- Fe2Al2N (P-4m2), (001) surface: r²SCAN work function 3.57 eV
- ordered NiGe0.125Si0.875 (#2), (11-2) facet, spin-unpolarized: r²SCAN work function 5.15 eV
- Sc2NH2 (#166), (0001) facet: vdW-DF-cx work function 3.97 eV
- Y2CdGa3Ge (P-3m1), (0001) surface: GGA-PBEsol work function 3.72 eV
- Cr2P (dichromium phosphide) (#11), (100) facet: r²SCAN work function 4.63 eV
- Ga6Ge2BiAs3 (Cm), (010) surface: r²SCAN work function 4.59 eV
- TmHfN2 (R-3m), (10-17) surface: r²SCAN work function 2.72 eV
- NdIr2Si2 (P4/nmm), (100) surface: r²SCAN work function 4.16 eV
- NiRhPt2 (P4/mmm), (100) surface: r²SCAN work function 4.75 eV
- KHf2S4 (#62), (100) facet: r²SCAN work function 2.68 eV
- Y3Cu2Al9 (#71), (130) facet: r²SCAN work function 4.13 eV
- Lu2RuAl3 (P63/mmc), (10-10) surface: r²SCAN work function 3.41 eV